Relaxed structures from a DFT study of these cases:
- the reaction Mg* + F* + NH3(g) → Mg(NH2)* + HF(g) at a top Mg atom (originally bonded to 5 F) on MgF2(110)
- the reaction Mg(NH2)* + F* → Mg vacancy + MgF(NH2)(g) at a top Mg atom (originally bonded to 5 F) on MgF2(110)
- the reaction Mg* + 2 F* → Mg vacancy + MgF2(g) at a top Mg atom (originally bonded to 5 F) on MgF2(110)
- the reaction Mg* + 2 F* + NH3(g) → Mg vacancy + MgF(NH2)(g) + HF(g) at a top Mg atom (originally bonded to 5 F) on MgF2(110)
- the vacancy left by removing a top Mg atom (originally bonded to 5 F) and 2 F on MgF2(110)
- the etch reaction MgF2(s) + NH3(g) → MgF(NH2)(g) + HF(g) of bulk MgF2 (P42/mnm)
- a top Mg atom (originally bonded to 5 F) carrying 1 NH2 (the surface has 1 F fewer) on MgF2(110)

They can include metastable forms and reference structures, such as a clean host or a free molecule. Learned potentials proposed many of the starting structures, and made any amorphous part.

A slab (95 F, 2 H, 48 Mg and 1 N atoms), relaxed in r2SCAN+rVV10 with the first 40 atoms held:
146
Lattice="13.0206 0 0 6.5103 12.1487 0 0 0 30" pbc="T T F"
F 0.002 -0.001 6
F 6.512 -0.001 6
F 6.512 3.036 6
F 13.023 3.036 6
F 6.512 6.074 6
F 13.022 6.073 6
F 6.512 9.111 6
F 13.022 9.111 6
Mg 6.51 1.518 7.135
Mg 13.02 1.518 7.135
Mg 6.51 4.555 7.135
Mg 13.02 4.555 7.135
Mg 6.51 7.592 7.135
Mg 13.02 7.592 7.135
Mg 6.51 10.629 7.135
Mg 13.02 10.629 7.135
F 2.028 1.517 7.167
F 4.482 1.518 7.162
F 8.538 1.517 7.167
F 10.992 1.518 7.162
F 4.481 4.555 7.162
F 8.538 4.554 7.167
F 10.992 4.554 7.162
F 15.048 4.555 7.167
F 4.481 7.592 7.163
F 8.538 7.591 7.167
F 10.992 7.591 7.162
F 15.048 7.592 7.167
F 8.538 10.629 7.167
F 10.992 10.629 7.162
F 15.048 10.629 7.167
F 17.503 10.629 7.162
Mg 3.255 -0.001 7.346
Mg 9.765 -0.001 7.346
Mg 3.255 3.036 7.346
Mg 9.765 3.036 7.346
Mg 3.255 6.074 7.346
Mg 9.765 6.073 7.346
Mg 9.765 9.11 7.346
Mg 16.275 9.111 7.346
F 6.506 0.002 8.546
F 6.501 3.036 8.542
F 6.506 6.071 8.546
F 6.483 9.107 8.549
F 12.993 9.115 8.549
F 13.009 0 8.553
F 13.002 3.036 8.555
F 13.009 6.073 8.553
F 3.288 0.012 9.256
F 9.791 0.004 9.261
F 3.298 3.036 9.277
F 9.798 3.036 9.261
F 3.288 6.061 9.257
F 9.791 6.068 9.261
F 9.802 9.095 9.254
F 16.313 9.126 9.254
Mg 0.033 0.001 10.539
F 1.313 1.528 10.504
F 7.829 1.525 10.495
Mg 9.786 1.52 10.533
Mg 6.53 3.036 10.503
Mg 13.044 3.036 10.546
F 7.829 4.548 10.495
F 14.333 4.545 10.504
Mg 9.786 4.552 10.533
Mg 6.539 6.081 10.518
Mg 13.054 6.071 10.539
F 7.822 7.604 10.483
Mg 9.776 7.582 10.535
F 14.317 7.616 10.477
Mg 16.274 7.605 10.503
Mg 6.509 9.109 10.534
Mg 13.02 9.113 10.534
F 7.807 10.606 10.477
Mg 9.763 10.616 10.503
F 14.333 10.618 10.482
Mg 16.286 10.639 10.535
Mg 13.049 12.14 10.518
Mg 3.272 1.527 10.583
F 5.242 1.511 10.579
F 11.74 1.515 10.579
Mg 3.272 4.546 10.583
F 5.242 4.562 10.579
F 11.74 4.557 10.579
F 5.218 7.583 10.568
F 11.732 7.578 10.579
F 11.728 10.638 10.568
F 18.242 10.643 10.579
F 9.731 0.011 11.819
F 9.758 3.036 11.817
F 9.731 6.061 11.819
F 16.147 6.131 11.764
F 9.748 9.098 11.803
F 16.259 9.123 11.803
F 9.636 12.091 11.764
F 3.261 3.036 11.867
F 0.115 0.009 12.531
F 6.656 3.036 12.513
F 13.101 3.036 12.541
F 6.698 6.111 12.494
F 13.136 6.064 12.531
F 6.557 9.104 12.523
F 13.068 9.117 12.523
F 13.209 12.11 12.494
F 4.576 1.296 13.44
F 4.576 4.776 13.439
Mg 9.765 0.02 13.73
Mg 9.856 3.036 13.725
Mg 9.765 6.052 13.73
Mg 16.239 6.105 13.663
Mg 9.795 9.089 13.714
Mg 16.305 9.132 13.714
Mg 9.728 12.116 13.663
Mg 6.495 1.512 13.804
Mg 6.495 4.561 13.803
F 11.008 10.62 13.849
F 11.035 1.496 13.873
Mg 3.635 3.037 13.859
F 11.034 4.576 13.874
F 4.498 7.601 13.851
Mg 6.523 7.577 13.937
F 11.016 7.563 13.86
Mg 13.04 7.599 13.938
F 15.061 7.642 13.946
Mg 6.53 10.622 13.938
F 8.551 10.579 13.946
Mg 13.033 10.644 13.937
F 17.527 10.657 13.863
Mg 13.134 1.529 13.959
F 8.544 1.58 14.011
F 8.543 4.492 14.011
Mg 13.134 4.543 13.959
F 8.563 7.577 13.991
F 15.072 10.644 13.991
F 2.178 1.561 14.06
F 15.199 4.511 14.061
F 6.464 0.071 15.045
F 6.464 6.001 15.045
N 5.46 3.036 15.135
F 12.973 3.036 15.094
F 13.065 6.079 15.074
F 6.467 9.094 15.075
F 12.972 9.127 15.074
F 6.555 12.143 15.074
H 5.535 2.253 15.786
H 5.535 3.82 15.786

A slab (95 F, 2 H, 48 Mg and 1 N atoms), relaxed in r2SCAN+rVV10 with the first 40 atoms held:
146
Lattice="13.0206 0 0 6.5103 12.1487 0 0 0 30" pbc="T T F"
F 0.002 -0.001 6
F 6.512 -0.001 6
F 6.512 3.036 6
F 13.023 3.036 6
F 6.512 6.074 6
F 13.022 6.073 6
F 6.512 9.111 6
F 13.022 9.111 6
Mg 6.51 1.518 7.135
Mg 13.02 1.518 7.135
Mg 6.51 4.555 7.135
Mg 13.02 4.555 7.135
Mg 6.51 7.592 7.135
Mg 13.02 7.592 7.135
Mg 6.51 10.629 7.135
Mg 13.02 10.629 7.135
F 2.028 1.517 7.167
F 4.482 1.518 7.162
F 8.538 1.517 7.167
F 10.992 1.518 7.162
F 4.481 4.555 7.162
F 8.538 4.554 7.167
F 10.992 4.554 7.162
F 15.048 4.555 7.167
F 4.481 7.592 7.163
F 8.538 7.591 7.167
F 10.992 7.591 7.162
F 15.048 7.592 7.167
F 8.538 10.629 7.167
F 10.992 10.629 7.162
F 15.048 10.629 7.167
F 17.503 10.629 7.162
Mg 3.255 -0.001 7.346
Mg 9.765 -0.001 7.346
Mg 3.255 3.036 7.346
Mg 9.765 3.036 7.346
Mg 3.255 6.074 7.346
Mg 9.765 6.073 7.346
Mg 9.765 9.11 7.346
Mg 16.275 9.111 7.346
F 6.503 3.035 8.546
F 13.009 3.037 8.545
F 6.503 6.074 8.546
F 13.009 6.073 8.545
F 6.497 9.111 8.55
F 13.006 12.147 8.55
F 13.009 0.001 8.55
F 13.009 9.109 8.55
F 3.274 0.007 9.26
F 3.282 3.043 9.271
F 9.796 3.035 9.257
F 3.282 6.067 9.271
F 9.796 6.074 9.257
F 9.793 9.112 9.257
F 16.295 9.102 9.26
F 16.304 12.146 9.257
Mg 6.518 -0.001 10.533
F 1.301 1.512 10.506
F 7.825 1.505 10.483
Mg 9.777 1.515 10.527
Mg 6.535 3.032 10.522
Mg 13.045 3.037 10.517
F 7.828 4.555 10.486
Mg 9.778 4.555 10.525
F 14.331 4.555 10.49
Mg 6.535 6.077 10.522
Mg 13.045 6.073 10.517
F 7.825 7.605 10.483
Mg 9.777 7.594 10.527
F 14.322 7.598 10.505
Mg 6.518 9.11 10.533
Mg 13.03 9.113 10.533
F 7.817 10.629 10.509
Mg 9.772 10.63 10.527
F 14.327 10.63 10.509
Mg 16.282 10.628 10.527
Mg 6.52 12.146 10.533
Mg 3.257 1.526 10.551
F 5.219 1.526 10.571
F 11.735 1.527 10.564
Mg 3.275 4.555 10.576
F 5.235 4.555 10.57
F 11.737 4.555 10.567
F 5.219 7.583 10.572
F 11.735 7.582 10.565
Mg 16.278 7.583 10.551
F 11.73 10.628 10.553
F 18.24 10.63 10.553
F 9.758 0.003 11.808
F 3.165 3.03 11.844
F 9.745 3.036 11.802
F 9.745 6.073 11.802
F 16.183 6.08 11.843
F 9.759 9.107 11.808
F 16.266 9.122 11.8
F 9.756 12.136 11.8
F 0.043 0.006 12.518
F 6.674 2.993 12.489
F 13.11 3.075 12.512
F 13.111 6.035 12.512
F 6.675 6.117 12.49
F 6.57 9.123 12.516
F 13.063 9.104 12.518
F 13.082 12.135 12.516
F 4.621 4.557 13.46
Mg 9.803 0 13.72
Mg 9.743 3.025 13.709
Mg 9.742 6.085 13.709
Mg 9.804 9.109 13.72
Mg 16.297 9.117 13.709
Mg 9.785 12.14 13.709
F 4.531 1.475 13.837
Mg 3.356 3.036 13.789
Mg 6.536 4.555 13.847
F 10.96 4.555 13.84
Mg 3.349 6.073 13.788
F 4.53 7.632 13.839
F 2.061 1.497 13.916
Mg 6.536 1.507 13.924
F 11.024 1.541 13.852
Mg 13.071 1.522 13.93
Mg 12.907 4.555 13.863
Mg 6.536 7.603 13.925
F 11.024 7.568 13.851
Mg 13.07 7.589 13.93
F 15.08 7.612 13.918
Mg 6.539 10.633 13.936
F 8.568 10.622 13.932
F 11.024 10.625 13.874
Mg 13.05 10.626 13.937
F 15.079 10.636 13.932
F 17.535 10.633 13.874
F 8.565 1.503 13.975
F 8.543 4.554 13.961
F 8.565 7.608 13.975
N 2.568 4.552 14.932
F 6.406 3.058 15.019
F 12.996 3.079 15.033
F 12.993 6.032 15.033
F 6.411 6.052 15.021
F 13.01 0.01 15.07
F 6.517 9.114 15.073
F 13.009 9.101 15.07
F 13.029 12.144 15.073
H 14.743 4.544 15.491
H 3.292 4.558 15.658

A slab (95 F, 2 H, 48 Mg and 1 N atoms), relaxed in r2SCAN+rVV10 with the first 40 atoms held:
146
Lattice="13.0206 0 0 6.5103 12.1487 0 0 0 30" pbc="T T F"
F 0.002 -0.001 6
F 6.512 -0.001 6
F 6.512 3.036 6
F 13.023 3.036 6
F 6.512 6.074 6
F 13.022 6.073 6
F 6.512 9.111 6
F 13.022 9.111 6
Mg 6.51 1.518 7.135
Mg 13.02 1.518 7.135
Mg 6.51 4.555 7.135
Mg 13.02 4.555 7.135
Mg 6.51 7.592 7.135
Mg 13.02 7.592 7.135
Mg 6.51 10.629 7.135
Mg 13.02 10.629 7.135
F 2.028 1.517 7.167
F 4.482 1.518 7.162
F 8.538 1.517 7.167
F 10.992 1.518 7.162
F 4.481 4.555 7.162
F 8.538 4.554 7.167
F 10.992 4.554 7.162
F 15.048 4.555 7.167
F 4.481 7.592 7.163
F 8.538 7.591 7.167
F 10.992 7.591 7.162
F 15.048 7.592 7.167
F 8.538 10.629 7.167
F 10.992 10.629 7.162
F 15.048 10.629 7.167
F 17.503 10.629 7.162
Mg 3.255 -0.001 7.346
Mg 9.765 -0.001 7.346
Mg 3.255 3.036 7.346
Mg 9.765 3.036 7.346
Mg 3.255 6.074 7.346
Mg 9.765 6.073 7.346
Mg 9.765 9.11 7.346
Mg 16.275 9.111 7.346
F 6.502 3.035 8.546
F 13.009 3.037 8.545
F 6.502 6.074 8.546
F 13.009 6.073 8.545
F 6.496 9.111 8.55
F 13.009 0.001 8.551
F 13.009 9.109 8.55
F 13.006 12.147 8.55
F 3.273 0.007 9.26
F 3.281 3.043 9.271
F 9.795 3.035 9.257
F 3.28 6.067 9.271
F 9.795 6.074 9.257
F 9.792 9.112 9.257
F 16.293 9.103 9.26
F 16.302 12.146 9.257
Mg 6.516 0 10.533
F 1.3 1.511 10.505
F 7.824 1.504 10.483
Mg 9.776 1.515 10.527
Mg 6.534 3.032 10.522
Mg 13.044 3.036 10.517
F 7.827 4.555 10.485
Mg 9.778 4.555 10.525
F 14.33 4.555 10.49
Mg 6.534 6.077 10.522
Mg 13.044 6.073 10.518
F 7.824 7.605 10.483
Mg 9.776 7.594 10.527
F 14.321 7.598 10.506
Mg 6.516 9.11 10.533
Mg 13.028 9.112 10.533
F 7.815 10.629 10.509
Mg 9.77 10.63 10.528
F 14.325 10.63 10.509
Mg 16.28 10.628 10.527
Mg 6.518 12.145 10.533
Mg 3.256 1.526 10.551
F 5.218 1.527 10.573
F 11.734 1.528 10.564
Mg 3.274 4.555 10.575
F 5.234 4.554 10.57
F 11.736 4.555 10.567
F 5.219 7.583 10.572
F 11.734 7.582 10.565
Mg 16.277 7.584 10.551
F 11.728 10.627 10.553
F 18.239 10.63 10.552
F 9.758 0.002 11.806
F 3.161 3.03 11.843
F 9.743 3.036 11.802
F 9.743 6.073 11.802
F 16.186 6.08 11.844
F 9.756 9.106 11.807
F 16.264 9.122 11.8
F 9.756 12.137 11.801
F 0.038 0.006 12.518
F 6.677 2.993 12.49
F 13.111 3.075 12.512
F 13.111 6.034 12.512
F 6.676 6.115 12.489
F 6.568 9.123 12.515
F 13.06 9.104 12.518
F 13.076 12.135 12.515
F 4.621 4.552 13.457
Mg 9.805 0 13.719
Mg 9.741 3.023 13.709
Mg 9.743 6.085 13.709
Mg 9.803 9.109 13.719
Mg 16.295 9.118 13.709
Mg 9.787 12.142 13.71
F 4.529 1.48 13.838
Mg 3.346 3.038 13.788
Mg 6.537 4.553 13.848
F 10.959 4.554 13.84
Mg 3.356 6.074 13.788
F 4.532 7.635 13.837
F 2.059 1.497 13.919
Mg 6.536 1.506 13.925
F 11.023 1.541 13.851
Mg 13.068 1.52 13.93
Mg 12.908 4.553 13.864
Mg 6.537 7.603 13.925
F 11.024 7.568 13.851
Mg 13.07 7.587 13.929
F 15.081 7.612 13.918
Mg 6.539 10.632 13.935
F 8.567 10.623 13.929
F 11.023 10.625 13.875
Mg 13.048 10.625 13.936
F 15.076 10.636 13.931
F 17.534 10.632 13.874
F 8.564 1.5 13.974
F 8.543 4.555 13.965
F 8.566 7.607 13.976
N 2.57 4.562 14.933
F 6.409 3.056 15.021
F 12.995 3.076 15.034
F 12.993 6.032 15.034
F 6.405 6.052 15.019
F 13.005 0.007 15.069
F 6.52 9.114 15.072
F 13.007 9.099 15.07
F 13.026 12.143 15.072
H 14.745 4.572 15.492
H 3.294 4.553 15.657

A molecule (1 F, 2 H, 1 Mg and 1 N atoms), relaxed in r2SCAN+rVV10:
5
pbc="F F F"
Mg 0.996 0.166 0.129
F 2.71 0.453 0.353
N -0.841 -0.141 -0.111
H -1.558 0.557 -0.239
H -1.306 -1.036 -0.132
